Simulation summary

HSE06 ΔSCF on r2SCAN geometries gives Ga on As's site in zinc-blende GaAs [F-43m] (charge -2, atom: As with 4 Ga at 2.43 to 2.49 Å, 4.0 Å from the defect) (remark: such values missed their lab check; one k-point can split like atoms by about 0.3 eV) an As 3d binding energy shift with respect to the pristine bulk of -0.57 eV.